First-principles data

We ran HSE06 with spin–orbit coupling on conduction-band electrons in silver metaborate (space group #15) and found that its Seebeck coefficient at 600 K (doping 1e+18 per cm³) is -566 μV/K, its Seebeck coefficient at 600 K (doping 1e+19 per cm³) is -369 μV/K, its Seebeck coefficient at 600 K (doping 1e+20 per cm³) is -183 μV/K and its Seebeck coefficient at 600 K (doping 1e+21 per cm³) is -56 μV/K.
We ran r2SCAN with spin–orbit coupling on conduction-band electrons in arsenopyrite-type rhodium diphosphide (remark: The undoped crystal's own electrons and holes change the coefficient by 10 μV/K or more up to 10¹⁹ per cm³ at 600 K and up to 10²⁰ at 900 K, and the second set's often at heavier doping and lower temperature too. Those values, of which some even have their sign reversed, hang on the gap, and on giving electrons and holes the same relaxation time. r2SCAN usually makes a gap too narrow. HSE06 gives these bands a gap of 0.81 eV) and found that its Seebeck coefficient at 600 K (doping 1e+18 per cm³) is 261 μV/K, its Seebeck coefficient at 600 K (doping 1e+19 per cm³) is -328 μV/K, its Seebeck coefficient at 600 K (doping 1e+20 per cm³) is -303 μV/K and its Seebeck coefficient at 600 K (doping 1e+21 per cm³) is -146 μV/K.
When free holes in Hg2ZnTe3 (space group #9) is calculated with r2SCAN with spin–orbit coupling (remark: The undoped crystal's own electrons and holes change the coefficient by 10 μV/K or more up to 10¹⁹ per cm³ at 300 K, up to 10¹⁹ at 600 K and up to 10²⁰ at 900 K, and the second set's often at heavier doping and lower temperature too. Those values, of which some even have their sign reversed, hang on the gap, and on giving electrons and holes the same relaxation time. r2SCAN usually makes a gap too narrow. HSE06 gives these bands a gap of 0.38 eV), the Seebeck coefficient at 600 K (doping 1e+18 per cm³) is -45 μV/K, the Seebeck coefficient at 600 K (doping 1e+19 per cm³) is 154 μV/K, the Seebeck coefficient at 600 K (doping 1e+20 per cm³) is 156 μV/K and the Seebeck coefficient at 600 K (doping 1e+21 per cm³) is 54 μV/K.
When holes in InGaF6 (space group R-3) is calculated with r2SCAN with spin–orbit coupling (remark: The holes are so heavy that they may hop rather than move in bands, which the calculation assumes), the Seebeck coefficient at 600 K (doping 1e+18 per cm³) is 887 μV/K, the Seebeck coefficient at 600 K (doping 1e+19 per cm³) is 689 μV/K, the Seebeck coefficient at 600 K (doping 1e+20 per cm³) is 491 μV/K and the Seebeck coefficient at 600 K (doping 1e+21 per cm³) is 294 μV/K.